Simulation summary

formula; case; functional; remark; binding energy E_b (Sn_Hf⁻² + Sr_Hf⁻² -> (Sn_Hf-Sr_Hf)⁻⁴, isolated defects minus complex) [eV]
baddeleyite-type hafnium dioxide; Sn_Hf–Sr_Hf; HSE06; some electrons of Sn_Hf–Sr_Hf(-4) may be the host's own; -0.61